Computed values

Within HSE, rhombohedral ZnHfS₃ in No. 167 is found to have a calculated band gap E_g of 1.9 eV.
tetragonal ZrInSi₂ in No. 123 (on the lattice of ZrInAl2) was studied in HSE, where its calculated band gap E_g equals 0.0 eV.
cubic Sr₃BiBr₃ in No. 221 was studied in SG4, where its calculated band gap E_g equals 1.4 eV.
Experimentally, Cs2AgBiCl6 (Fm-3m) has a band gap of 2.77 eV (double perovskite). cesium silver bismuth chloride double perovskite in No. 225 was studied in PBE0, where its calculated band gap E_g equals 3.5 eV.
Within rMGGAC, trigonal BaMnWO₆ in No. 149 (+2% uniaxial strain along [11-20]) (remark: doubtful: the run may have ended in a false, metastable or unconverged electronic or spin state) is found to have a calculated band gap E_g of 2.2 eV.
cubic ZnIr₂S₄ in No. 227 (on the lattice of ZnIr2Se4) was studied in HSE, where its calculated band gap E_g equals 2.0 eV.
Within HSE, tetragonal Cd₂Hg₂ZnS₅ in No. 119 (-0.5% biaxial strain in the (001) plane) is found to have a calculated band gap E_g of 1.5 eV.
Within DSH, rhombohedral Ag₃VS₃Se in No. 160 is found to have a calculated band gap E_g of 2.7 eV.
Ca4SSe3 in Pmmm was studied in DD-r2SCANH, where its calculated band gap E_g equals 3.8 eV.
As measured, TiO2 (I41/amd) has a band gap of 3.23 eV (anatase). Within r2SCAN+D3(BJ)-ATM, anatase titania in No. 141 is found to have a calculated band gap E_g of 2.5 eV.
Within HISS, tetragonal ZrIrNiSi₂ in No. 119 (on the lattice of ZrCoNiSi2) is found to have a calculated band gap E_g of 0.0 eV.
orthorhombic In₅AlN₆ in No. 25 was studied in HSE, where its calculated band gap E_g equals 0.9 eV.
Within r²SCAN, HgSc4Sb4S in R3m is found to have a calculated band gap E_g of 0.9 eV.
As measured, unstrained TiGe2 (Fddd) has a band gap of 0 eV (metallic, no gap). C54 titanium digermanide (-0.5% biaxial strain in the (001) plane) was studied in GGA-PBEsol, where its calculated band gap E_g equals 0.0 eV.
Within DD-PBE0, rhombohedral MgHfN₂ in No. 166 (-1.5% uniaxial strain along [0001], other dimensions held) is found to have a calculated band gap E_g of 2.1 eV.
rhombohedral ordered In₀.₂₅Al₀.₇₅N in No. 160 (+2.4% biaxial strain in the (0001) plane) was studied in DD-r2SCANH, where its calculated band gap E_g equals 3.1 eV.
Within GGA-PBEsol, orthorhombic silicon disulfide in No. 33 is found to have a calculated band gap E_g of 3.0 eV.
orthorhombic VIr (-0.5% uniaxial strain along [100]) was studied in PBEsol+SOC, where its calculated band gap E_g equals 0.0 eV.
Within HSE, orthorhombic TaZr₂MoP₄ in No. 25 is found to have a calculated band gap E_g of 0.0 eV.
rhombohedral SrCaBi₂O₆ in No. 146 (-0.75% biaxial strain in the (10-10) plane) was studied in HSE, where its calculated band gap E_g equals 3.5 eV.
Within HSE, CuAl2SbSe2 in I-4m2 is found to have a calculated band gap E_g of 1.1 eV.
CrF6 in R-3 (at 2 GPa) was studied in DD-RSH-CAM, where its calculated band gap E_g equals 5.2 eV.
Ba2SrPbPt2O6 in Cm was studied in LDA, where its calculated band gap E_g equals 0.2 eV.
monoclinic BaSrCd₂F₈ in No. 8 was studied in DD-r2SCANH, where its calculated band gap E_g equals 8.8 eV.